* fluorine diffusing along a symmetric Σ3 (112)[1-10] tilt grain boundary in BCC tungsten: RPBE (remark: the same calculation in r2SCAN missed its lab check) E_segr vs the solute in its ground-state site in bulk W (<0 = bound) -1.04 eV